Crystal  Space group  Theory  Plasma energy ħω_p [eV]  RMS Fermi velocity [×10⁵ m/s]  Product of resistivity and mean free path [×10⁻¹⁶ Ω m²]  Plasma frequency along the direction where it is lowest [eV]  ωp,max [eV]  Resistivity × MFP along the best axis [×10⁻¹⁶ Ω m²]
Fe2RhPd  P4/mmm  r2SCAN  5.81  5.91  11.2  5.77  5.89  10.2
CaIrGe2  Cmcm  r2SCAN  4.84  6.52  14.5  3.41  5.91  9.74
Ti4InC2  R-3m  r2SCAN  3.50  3.82  17.2  2.33  3.95  13.6
ZrGaAl6  Cmmm  r2SCAN  5.45  7.51  13.8  4.76  6.12  11.2
SrNi3Cu9  C2/m  r2SCAN  4.07  4.45  13.9  3.83  4.39  11.8
TaPd3Pt4  I4/mmm  r2SCAN  3.82  3.87  14.8  2.72  4.27  12.1
Y2MgCo2  P4/mbm  r2SCAN  2.01  2.21  29.1  1.88  2.26  23.0
LaNi5Ge2  Immm  r2SCAN  2.95  2.85  17.9  2.61  3.22  15.7
TaMn3Pt12  P4/mmm  r2SCAN  3.62  3.43  14.6  3.23  3.80  13.2
In4SbSe3  I4/mmm  r²SCAN+rVV10  5.35  9.15  16.4  5.09  5.47  15.3
Mg6Ag5  Immm  r2SCAN  6.37  9.62  12.3  5.82  6.73  11.1
ScHf5Zr2  Fmm2  r2SCAN  3.50  4.15  17.3  3.13  3.73  15.9
Li2Ca7TlN2  Cmmm  r2SCAN  3.12  4.40  24.2  1.20  3.76  16.7
Ba4Zn3Ga5  P-6m2  r2SCAN  3.72  5.33  21.1  0.59  4.54  14.3
Sc6FeCu5  Immm  r2SCAN  3.45  3.06  13.9  3.13  3.93  11.5
Ta2WRh9  P4/mmm  r2SCAN  5.09  5.45  11.0  4.69  5.28  10.2